Computed values

Within r2SCAN-L, LaGe$_{3}$ (P6$_{3}$/mmc) (remark: doubtful) is found to have a D(E) averaged from about 0.2 eV below to about 0.2 eV above E$_{F}$ of 0.358 states/eV per atom.
Within MACE-MPA-0 (machine-learned potential), BaVCoP$_{2}$ (I$\bar{4}$m2) is found to have a V/N of 19.4 Å³/atom.